Simulation summary

Crystal & Case & Functional & Remark & Result \\
\hline
α-cristobalite SiO2(101) with 4.9 single silanols per nm² & reaction O-SiH2(NEt2)* + NH2 → O-SiH(NEt2)* + NH3 (hydrogen abstraction by a radical; following O-H* + SiH2(NEt2)2 → O-SiH2(NEt2)* + HNEt2; the grafted Si is bonded to one O of the surface), 1.63 nm² cell & HSE06-D3(BJ)//r2SCAN+rVV10 with a CCSD(T) cluster correction & not checked against measurements; depends by tenths of an eV on whether the radical is hydrogen-bonded; depends on whether the radical takes a hydrogen bond & activation barrier (from the adsorbed state) 0.29 eV; transition-state energy (relative to the separated reactants) -0.06 eV; reverse barrier (from the adsorbed products) 1.13 eV; overall barrier (largest rise from any state to a later one, desorption included) 0.53 eV \\
otherwise chlorine-terminated Si(001)-2×1 surface & reaction H2O(g) → OH* + H* (dissociative adsorption) at the two atoms of one dimer (bare Si and bare Si), calculated in a cell of 2.36 square nanometers & r2SCAN+rVV10 & this method missed its lab check on barriers & activation barrier (from the adsorbed state) 0.42 eV; transition-state energy (relative to the separated reactants) -0.80 eV; reverse barrier 2.14 eV \\